First-principles data

Compound	Symmetry	System	Theory	Result
SnHgSe₂	R3m	two-dimensional (2D) nanosheet, 3-layer	r2SCAN+D3(BJ)	⟨d_NN⟩ 2.673 angstrom; thickness t measured between outermost atomic centres 21.14 angstrom; average layer spacing d_avg 8.027 angstrom
Zn₂InSb₂ (112̄0)	P3̄m1	6.5 Å thick film	DFT-r2SCAN	⟨d_NN⟩ 2.750 angstrom; height difference between the highest and lowest nuclei in the film 4.739 angstrom; smallest interatomic separation 2.646 angstrom
ordered Bi₂S₂.₅Se₀.₅ (010)	C2/m	8.1 Å thick film	DFT-r2SCAN	⟨d_NN⟩ 2.580 angstrom; height difference between the highest and lowest nuclei in the film 6.740 angstrom; smallest interatomic separation 2.482 angstrom
PdAu₃In₂ (100)	C2/m	17.8 Å thick film	DFT-PBEsol	⟨d_NN⟩ 2.765 angstrom; height difference between the highest and lowest nuclei in the film 17.22 angstrom; smallest interatomic separation 2.648 angstrom
HfCoPt₂ (100)	I4/mmm	5.8 Å thick film	DFT-PBEsol	⟨d_NN⟩ 2.714 angstrom; height difference between the highest and lowest nuclei in the film 3.848 angstrom; smallest interatomic separation 2.706 angstrom
InAl₄As₄Sb (112̄0)	R3m	8.3 Å thick film	DFT-HSE06	⟨d_NN⟩ 2.478 angstrom; height difference between the highest and lowest nuclei in the film 7.216 angstrom; smallest interatomic separation 2.422 angstrom
CdInSbSe	-	(112̄0)-oriented film, ≈9-Å-thick layer with the outermost Sb substituted by P, indices in the ordered crystal's lattice basis	DFT-PBEsol	⟨d_NN⟩ 2.597 angstrom; thickness t measured between outermost atomic centres 7.013 angstrom; substituent–host nearest-neighbor distance in the film 2.514 angstrom
SrAuGa2Sn	Imm2	(100) surface, 8.7 Å film	DFT-r2SCAN	⟨d_NN⟩ 2.780 angstrom; height difference between the highest and lowest nuclei in the film 7.001 angstrom; smallest interatomic separation 2.572 angstrom
fluorite neptunium dioxide (110)	-	7.5 Å thick film	DFT-PBEsol	⟨d_NN⟩ 2.202 angstrom; height difference between the highest and lowest nuclei in the film 5.588 angstrom; smallest interatomic separation 2.177 angstrom
Sn₂HgBi₂ (100)	P1̄	13.2 Å thick film	DFT-PBEsol	⟨d_NN⟩ 3.035 angstrom; height difference between the highest and lowest nuclei in the film 12.37 angstrom; smallest interatomic separation 2.991 angstrom
MgInAl	P4/nmm	(100) surface, 9.3 Å film	DFT-r2SCAN	⟨d_NN⟩ 2.909 angstrom; height difference between the highest and lowest nuclei in the film 8.070 angstrom; smallest interatomic separation 2.691 angstrom
W₃MoS₄Te₄	Cm	two-dimensional (2D) nanosheet, 2-layer	r2SCAN+rVV10	⟨d_NN⟩ 2.525 angstrom; thickness t measured between outermost atomic centres 10.72 angstrom; average layer spacing d_avg 7.036 angstrom
BaSI (010)	C2/m	12.7 Å thick film	DFT-HSE06	⟨d_NN⟩ 2.885 angstrom; height difference between the highest and lowest nuclei in the film 10.93 angstrom; smallest interatomic separation 2.097 angstrom
CaLaNiCu (110)	Amm2	8.5 Å thick film	DFT-r2SCAN	⟨d_NN⟩ 2.649 angstrom; height difference between the highest and lowest nuclei in the film 7.219 angstrom; smallest interatomic separation 2.442 angstrom
RbKSb₂S₄ (100)	C2	7.6 Å thick film	DFT-HSE06	⟨d_NN⟩ 2.606 angstrom; height difference between the highest and lowest nuclei in the film 5.602 angstrom; smallest interatomic separation 2.391 angstrom
ScZrPtPd	-	(110)-oriented film, ≈9 Å thick, Pd → Ni substitution at the outermost Pd sites	DFT-PBEsol	⟨d_NN⟩ 2.629 angstrom; thickness t measured between outermost atomic centres 7.208 angstrom; substituent–host nearest-neighbor distance in the film 2.508 angstrom
InGa₂Al₂Sb₅ (010)	Cm	8.8 Å thick film	DFT-HSE06	⟨d_NN⟩ 2.668 angstrom; height difference between the highest and lowest nuclei in the film 7.435 angstrom; smallest interatomic separation 2.631 angstrom
ScAuAg (100)	P4/nmm	5.3 Å thick film	DFT-r2SCAN	⟨d_NN⟩ 2.773 angstrom; height difference between the highest and lowest nuclei in the film 3.448 angstrom; smallest interatomic separation 2.735 angstrom
SrPbSe₂ (110)	P4/mmm	12.3 Å thick film	DFT-HSE06	⟨d_NN⟩ 2.980 angstrom; height difference between the highest and lowest nuclei in the film 9.369 angstrom; smallest interatomic separation 2.866 angstrom
HfTiV₂Se₈	C2/m	two-dimensional (2D) nanosheet, layer number N = 1	r2SCAN+D3(BJ)	⟨d_NN⟩ 2.540 angstrom; thickness t measured between outermost atomic centres 3.201 angstrom; lattice parameter along the a axis 3.519 angstrom; unit-cell edge length b 12.24 angstrom
Ag₇Cu₃ (110)	P4/mmm	6.0 Å thick film	DFT-r2SCAN	⟨d_NN⟩ 2.686 angstrom; height difference between the highest and lowest nuclei in the film 4.175 angstrom; smallest interatomic separation 2.389 angstrom
HfV₃C₄ (112̄0)	R3̄m	6.0 Å thick film	DFT-r2SCAN	⟨d_NN⟩ 1.976 angstrom; height difference between the highest and lowest nuclei in the film 4.770 angstrom; smallest interatomic separation 1.908 angstrom
Sc4PtNi3	R-3m	(11-20) surface, 6.7 Å film	DFT-r2SCAN	⟨d_NN⟩ 2.636 angstrom; height difference between the highest and lowest nuclei in the film 4.559 angstrom; smallest interatomic separation 2.525 angstrom
La₂Sc₃ (112̄0)	R3̄m	6.8 Å thick film	DFT-r2SCAN	⟨d_NN⟩ 3.189 angstrom; height difference between the highest and lowest nuclei in the film 5.306 angstrom; smallest interatomic separation 3.067 angstrom